Simulation summary

Crystal  System  Method  Remark  (0/-1) charge transition level above the Si VBM [eV]
H interstitial near the SiO2/Si(001) interface (model 2)  0.1 Å on the Si side of interface 2, coordinated by 2 Si at charge +1 and by 1 Si at charge -1  TASK  one site in one model; its depth differs with its charge; the same calculation in HSE06 missed its lab check  1.00